Computed values

tetragonal CuIn4AlS8 (P-42m) | DFT (PBEsol) | formation enthalpy: -0.63 eV per atom